Computed values

InGaB2N4 in P3m1 / GGA-PBEsol / mean electron effective mass 0.31 electron masses
Pb2SSe in C2/m, No. 12 / DFT-LDA (remark: without LO-TO splitting) / highest zone-center phonon frequency 207 cm⁻¹